Calculated properties

According to optB88-vdW, chalcopyrite ZnSiP2 [I-42d] has a formation energy of -0.3 eV/atom. In experiments on ZnSiP2 (I-42d), the formation enthalpy is -123.9 kJ/mol.
At the LAK level, Na2MnTeO6 [R3] (spins ferromagnetic) (remark: doubtful: it includes the strain energy of another functional's geometry) shows a formation energy of -1.9 eV/atom.
At the DFT (LDA) level, NbW3Se7Te [P3m1] (remark: doubtful: it includes the strain energy of another functional's geometry) shows a formation energy of -0.6 eV/atom.
According to DFT (r2SCAN), Zn5SSe3Te [R3m] has a formation energy of -0.5 eV/atom.
At the DFT-PBEsol level, AlRhCu2Ni2 [Imm2] shows a formation energy of -0.1 eV/atom.
At the BEEF-vdW level, Sc4IrAg2Zn [R-3m] shows a formation energy of -0.5 eV/atom.
At the hybrid DFT (HSE06) level, ordered MgSe0.125Te0.875 [R3m] (remark: doubtful: it includes the strain energy of another functional's geometry) shows a formation energy of -1.1 eV/atom.
According to DFT-PBEsol, NbW2Ge2Si4 [Fmm2] has a formation energy of -0.4 eV/atom.
According to SevenNet-0 (machine-learned potential), CsBe4As3 [P4/mmm] has a formation energy of -0.3 eV/atom.
According to DFT (r2SCAN), B7NP6 [R3m] has a formation energy of -0.4 eV/atom.
At the hybrid DFT (HSE06) level, Mg3Pt3Zn2 [Immm] (remark: doubtful: it includes the strain energy of another functional's geometry) shows a formation energy of -0.8 eV/atom.
At the DFT (LDA) level, Sn2BiSbS5 [Cmc2_1] (remark: doubtful: it includes the strain energy of another functional's geometry) shows a formation energy of -0.4 eV/atom.
At the DFT (LDA) level, W2Sn3S2Se8 [P3m1] (remark: doubtful: it includes the strain energy of another functional's geometry) shows a formation energy of -0.3 eV/atom.
At the hybrid DFT (HSE06) level, Y2Sb2Te3 [R-3m] (remark: doubtful: it includes the strain energy of another functional's geometry) shows a formation energy of -0.3 eV/atom.
According to MS0, MgPtGa [I4mm] has a formation energy of -0.7 eV/atom.
At the PET-OMat-S+D3(BJ) (machine-learned potential) level, ordered GaTe0.625Se0.375 [Pm] (Pm ordered phase, 19% dissimilar pairs) shows a formation energy of -0.4 eV/atom.
At the optB88-vdW level, VPt4Se8Te2 [P3m1] (remark: doubtful: it includes the strain energy of another functional's geometry) shows a formation energy of -0.3 eV/atom.
At the DFT (LDA) level, V4N [Pm-3m] (remark: doubtful: it includes the strain energy of another functional's geometry) shows a formation energy of -0.6 eV/atom.
At the SevenNet-0 (machine-learned potential) level, Zr3CrAl2C2 [P3m1] shows a formation energy of -0.5 eV/atom.
At the RPA@PBEsol level, Rh2CoPb [I4/mmm] (remark: doubtful: it includes the strain energy of another functional's geometry) shows a formation energy of 0.0 eV/atom.
At the DFT (r2SCAN) level, Rb2AgLuF6 [Fm-3m] shows a formation energy of -3.2 eV/atom.
At the PBEsol+SOC level, Na2Ga2GeSn [P-6m2] shows a formation energy of -0.1 eV/atom.
According to RPA@r²SCAN, La2SnN2Se2 [I4/mmm] has a formation energy of -1.3 eV/atom.
At the MACE-MPA-0 (machine-learned potential) level, NiCoSi [P4/nmm] shows a formation energy of -0.4 eV/atom.
According to DFT (r2SCAN), Pb4MnSe2Te3 [I4mm] (remark: not the ground state) has a formation energy of -0.5 eV/atom.
According to PET-MAD-S 1.6 (machine-learned potential), Zn8Ge [I4/mmm] has a formation energy of 0.1 eV/atom.
According to optPBE-vdW, CsRbNiCl5 [Imm2] (remark: doubtful: it includes the strain energy of another functional's geometry) has a formation energy of -1.5 eV/atom.
At the PET-OMat-S (machine-learned potential) level, TaNiPd [Pmmn] shows a formation energy of -0.4 eV/atom.
According to DFT (r2SCAN), Zr6Si2BC [C2/m] has a formation energy of -0.8 eV/atom.
At the r²SCAN+rVV10 level, Sr2FeMoSe6 [Fm-3m] (remark: doubtful: it includes the strain energy of another functional's geometry) shows a formation energy of -0.9 eV/atom.
According to DFT-PBEsol, Co7Ni3 [C2/m] has a formation energy of 0.0 eV/atom.
According to r²SCAN+D3(BJ), C7H5P [Pc] has a formation energy of 0.2 eV/atom.